First-principles data

According to PBEsol + Landauer transport, Cu at the (11-21)[1-100] symmetric tilt grain boundary in hcp Ru (substitutional (Ru replaced), solute loading 4.77 atoms per nm²) (remark: the same calculation in r2SCAN missed its lab check on pure metals' clean boundaries; may not be converged) has a solute-induced increase in specific grain boundary resistance of 0.179 fΩ m², a RA of 0.576 fΩ m², an average probability of electron reflection of 47.4 % and a G/A (Landauer) of 0.8230 ×10¹⁵ S/m².

At the PBEsol + Landauer transport level, fluorite CoSi2 Σ11 (113)[1-10] STGB containing Ta substituted for Si (solute coverage 1.07 atoms/nm²) (remark: the same calculation in r2SCAN missed its lab check on pure metals' clean boundaries; may not be converged) shows a solute-induced increase in specific grain boundary resistance of 0.47 fΩ m², a RA of 2.34 fΩ m², an average probability of electron reflection of 65.5 % and a G/A (Landauer) of 0.2796 ×10¹⁵ S/m².

At the r²SCAN + Landauer transport level, Si at the Σ5 (310)[001] symmetric tilt boundary in body-centred cubic Mo (substitutional (Mo replaced), solute loading 6.37 atoms per nm²) (remark: this method missed its lab check on pure metals' clean boundaries; the solute changed the boundary's structure) shows a solute-induced increase in specific grain boundary resistance of 0.54 fΩ m², a RA of 1.21 fΩ m², an average probability of electron reflection of 59.7 % and a G/A (Landauer) of 0.4949 ×10¹⁵ S/m².

According to PBEsol + Landauer transport, carbon interstitial at the Σ75 asymmetric grain boundary (3 -4 0)/(2 -11 10) in face-centered cubic iridium, misorientation angle 52.2° (160 sites prescreened with a machine-learned potential, this one at rank 3 from the most stable, 0.9 solute atoms per square nanometre) (remark: the same calculation in r2SCAN missed its lab check on pure metals' clean boundaries) has a solute-induced increase in specific grain boundary resistance of 0.002 fΩ m², a RA of 0.574 fΩ m², an average probability that an electron coming from the (3 -4 0) grain is reflected of 54.3 %, an average probability that an electron coming from the (2 -11 10) grain is reflected of 53.7 % and a G/A (Landauer) of 0.9402 ×10¹⁵ S/m².

At the LAK + Landauer transport level, hydrogen interstitial at the Σ75 asymmetric grain boundary (3 -4 0)/(2 -11 10) in face-centered cubic copper, misorientation angle 52.2° (151 sites prescreened with a machine-learned potential, this one at rank 107 from the most stable, 1.04 solute atoms per square nanometre) (remark: the same calculation in r2SCAN missed its lab check on pure metals' clean boundaries; may depend on the cell's size) shows a solute-induced increase in specific grain boundary resistance of 0.016 fΩ m², a RA of 0.218 fΩ m², an average probability of electron reflection of 20.3 % and a G/A (Landauer) of 0.9301 ×10¹⁵ S/m².

According to LAK + Landauer transport, S substituting for Ni at the Σ3 (112)[1-10] symmetric tilt grain boundary in CsCl-type NiAl (4.98 solute atoms per nm²) (remark: the same calculation in r2SCAN missed its lab check on pure metals' clean boundaries; may not be converged) has a solute-induced increase in specific grain boundary resistance of 1.58 fΩ m², a RA of 1.89 fΩ m², an average probability of electron reflection of 66.4 % and a G/A (Landauer) of 0.3510 ×10¹⁵ S/m².

At the r²SCAN + Landauer transport level, the P-on-Mo substitutional defect at a C11b MoSi2 (112)/[1-10] symmetric tilt boundary (solute coverage 4.89 atoms/nm²) (remark: this method missed its lab check on pure metals' clean boundaries; may not be converged; sensitive to the cell, as the crystal has few channels) shows a solute-induced increase in specific grain boundary resistance of 7.8 fΩ m², a RA of 22.7 fΩ m², an average probability of electron reflection of 74.7 % and a G/A (Landauer) of 0.03295 ×10¹⁵ S/m².

According to LDA + Landauer transport, fcc Rh Σ5 (210)[001] symmetric tilt grain boundary with Ni segregant (substitutional (Rh replaced), solute loading 1.24 atoms per nm²) (remark: the same calculation in r2SCAN missed its lab check on pure metals' clean boundaries; what a magnetic solute adds depends strongly on the functional; the functionals differ on the solute's moment; may not be converged; its magnetic state is unsure) has a solute-induced increase in specific grain boundary resistance of 0.031 fΩ m², a RA of 0.348 fΩ m², an average probability of electron reflection of 44.9 % and a G/A (Landauer) of 1.292 ×10¹⁵ S/m².